Computed values

Within DFT (r2SCAN), CuRh₂RuSc₈ in I4/mmm is found to have a density of states within about 0.4 eV of the Fermi level of 0.987 states/eV per atom.

Zn$_3$VNb$_2$Ti$_6$ in Cmmm (-1.2% biaxial strain in the (001) plane) was studied in SOGGA11, where its density of states within about 0.4 eV of the Fermi level equals 1.362 states/eV per atom, its energy relative to the unstrained cell equals 1.694 meV/atom and its mean in-plane stress, positive in tension equals -1.428 GPa.

VMo$_4$ZrN$_6$ in R3 (on the lattice of ZrNb4VN6) was studied in DFT (r2SCAN), where its density of states within about 0.4 eV of the Fermi level equals 0.616 states/eV per atom.

Within DFT (r2SCAN), Ti$_4$ZrHf in Immm is found to have a density of states within about 0.4 eV of the Fermi level of 0.963 states/eV per atom.